DFT results

DFT-HSE06 predicts that BaSrO2 (space group P4/mmm) has a formation energy from the elements of -2.61 eV per atom.
PET-OMat-S (machine-learned potential) predicts that Mo4IrRhNi2 (space group P4/mmm) has a formation energy from the elements of -0.11 eV per atom.
DFT-PBEsol predicts that MgNi6Ga (space group P4/mmm) has a formation energy from the elements of -0.18 eV per atom.
DFT-HSE06 gives YPd2Mg3 (space group P6/mmm) a formation energy from the elements of -0.64 eV per atom.
PET-OMat-S (machine-learned potential) gives Au2HgSiS3Se (space group Cm) (remark: doubtful: it relaxed to a cell whose proportions differ from the given one's by over 8%) a formation energy from the elements of -0.21 eV per atom.
DFT-r2SCAN gives AlSr2NbO6 (space group I4/mmm) (P4/mmm ordering, 100% unlike pairs) a formation energy from the elements of -3.35 eV per atom.
DFT-PBEsol gives MnPbTeO6 (space group P312) (remark: not the ground state) a formation energy from the elements of -1.40 eV per atom.
PET-OMat-S (machine-learned potential) gives Fe2CoNiB4 (space group Amm2) a formation energy from the elements of -0.33 eV per atom.
DFT-r2SCAN predicts that Hf2TiPd4As4 (space group Pm) has a formation energy from the elements of -0.83 eV per atom.
DFT-PBEsol predicts that Gd4SnPTe2 (space group Imma) (C2/m ordering, 46% unlike pairs) has a formation energy from the elements of -1.35 eV per atom.
optB88-vdW predicts that BaMgAu2Zn (space group C2) (remark: doubtful: it includes the strain energy of another functional's geometry) has a formation energy from the elements of -0.62 eV per atom.
rev-vdW-DF2 gives BiIn2TiTe6 (space group Cm) a formation energy from the elements of -0.32 eV per atom.
SevenNet-l3i5 (machine-learned potential) gives SbB2NAs2 (space group Imm2) a formation energy from the elements of 0.11 eV per atom.
r²SCAN+D3(BJ) predicts that CH3PbNO (space group Pnma) has a formation energy from the elements of 0.01 eV per atom.
DFT-r2SCAN gives Ti3NiGe2Si2 (space group Pmm2) a formation energy from the elements of -0.39 eV per atom.
r²SCAN-L gives Cs2NbBr4I2 (space group I4/mmm) (remark: doubtful: it includes the strain energy of another functional's geometry) a formation energy from the elements of -1.50 eV per atom.
DFT (LDA) gives Cu3Ag3Sn2Sb2 (space group Pm) a formation energy from the elements of 0.13 eV per atom.
r²SCAN+D3(BJ) predicts that Ta2Sn3Se10 (space group P-3m1) has a formation energy from the elements of -0.58 eV per atom.
DFT-PBEsol gives Mg2InSbO6 (space group R3) a formation energy from the elements of -2.13 eV per atom.
PET-OMat-S (machine-learned potential) gives ordered Cr2In0.5Ga0.5 (space group P4/nmm) a formation energy from the elements of 0.13 eV per atom.
DFT-PBEsol predicts that CoPt3Fe4 (space group C2/m) has a formation energy from the elements of -0.04 eV per atom.
PET-MAD-S 1.6+D3(BJ) (machine-learned potential) gives NaCdInCl6 (space group P312) a formation energy from the elements of -1.61 eV per atom.
DFT-HSE06 gives K3SF (space group Pm-3m) a formation energy from the elements of -1.74 eV per atom.
DFT-r2SCAN predicts that Rb2K2Cd2SnSi (space group Amm2) has a formation energy from the elements of -0.18 eV per atom.
DFT (LDA) gives Ti3Sb (space group Pm-3n) (remark: doubtful: it includes the strain energy of another functional's geometry) a formation energy from the elements of -0.42 eV per atom.
DFT-PBEsol gives Y3Co7Au2 (space group R-3m) a formation energy from the elements of -0.22 eV per atom.
DFT (LDA) predicts that Ba2InO3Br (space group P4/nmm) (remark: doubtful: it includes the strain energy of another functional's geometry) has a formation energy from the elements of -2.52 eV per atom.
PET-OMat-S (machine-learned potential) predicts that CuAgSn6 (space group R-3) has a formation energy from the elements of 0.07 eV per atom.
DFT-HSE06 predicts that Al6Si5 (space group R-3c) (remark: doubtful: it includes the strain energy of another functional's geometry) has a formation energy from the elements of 0.11 eV per atom.
DFT-PBEsol gives Pb4CdTe5 (space group C2/m) a formation energy from the elements of -0.34 eV per atom.
WC predicts that T1-phase sodium niobate (space group Cmcm) (remark: doubtful: it includes the strain energy of another functional's geometry) has a formation energy from the elements of -2.58 eV per atom. Experiment gives NaNbO3 (Pbcm) a formation enthalpy of -2.7277 eV/atom (298 K).
PBEsol+SOC gives HfTiNbSn (space group P4mm) a formation energy from the elements of -0.30 eV per atom.